Simulation summary

rocksalt strontium sulfide; diffusion Monte Carlo on cohesion (with LDA's fixed nodes, against r2SCAN); DMC correction to the cohesive energy: -0.09 eV atom⁻¹
AlSI [Pca21, #29], (010)-oriented surface; r2SCAN; ionization energy: 6.69 eV
pyrite-type MgSe2 [Pa-3]; r2SCAN+rVV10; ρ_calc: 4.53 g/cc; formation energy ΔEcp relative to the most competing phases: -23 meV/atom; atomization energy per atom: 3.40 eV atom⁻¹
CaSnSe2 [I41/amd, #141]; r2SCAN+rVV10; ρ_calc: 4.95 g/cc; atomization energy per atom: 4.14 eV atom⁻¹
H-LaBO3 [P21/m]; HSE06; computed E_gap: 6.24 eV
TaCoB2 [Pnma]; r2SCAN; G-modulus: 194 GPa; E: 483 GPa
Mg4VO5 [I4/m, #87], (310)-oriented surface; r2SCAN+U; surface energy: 1.15 J m-2
Co5Sn7 [I4mm]; r2SCAN; enthalpy of formation: 0.08 eV atom⁻¹
MgTi4N5 [Immm, #71]; r2SCAN+DMFT at 600 K with a fixed double counting, paramagnetic; DMFT-calculated electronic gap of the paramagnet: 0.0 eV; ratio of the DMFT effective mass to the band mass: 1.20; Sommerfeld constant per formula unit calculated within DMFT: 7.9 mJ/(mol K²); largest DMFT instantaneous local moment m_inst along the spin quantisation axis: 1.41 μB; maximum single-axis long-lived local moment of the paramagnetic phase from DMFT: 0.10 μB
Ca3MgO4 [Cmmm]; r2SCAN; average volume per atom: 12.7 Å^3/atom
La3MnFeSe7 [P63, #173]; r2SCAN; maximum atomic magnetic moment μ_max: 4.32 μB; saturation magnetic polarisation Js: 0.00 T; ferromagnetic stabilization energy relative to the lowest competing magnetic order: -71 meV per magnetic atom
nickel metaphosphate [C2/c, #15]; r2SCAN+U; average volume per atom: 11.6 Å^3/atom
Cr3GeC [Cmcm, #63]; r2SCAN; enthalpy of formation: -0.04 eV atom⁻¹
trimanganese silicide [I4/mmm, #139]; PBEsol+DMFT at 600 K with a fixed double counting; DMFT magnetic-ion character of the band-edge states (lesser of the two edge values, 0 if there is no gap or a broad band defines it): 0.00 %; site-averaged persistent magnetic moment μ_Mn in DMFT: 1.85 μB
MnPd7 [Fm-3m, #225], (110)-oriented surface; r2SCAN; surface energy: 1.78 J m-2
TlBa2Cr2F11 [I4/mmm, #139], (101)-oriented surface; r2SCAN+U (remark: may be polar); surface energy: 0.47 J m-2